DFT results

ThP(100) (Fm-3m) on Ge(100) (Fd-3m), coincidence cell 4 / r2SCAN+rVV10 (remark: this method failed a lab check: work of separation) / work per unit area to separate the interface into two free surfaces: 1.49 J/m²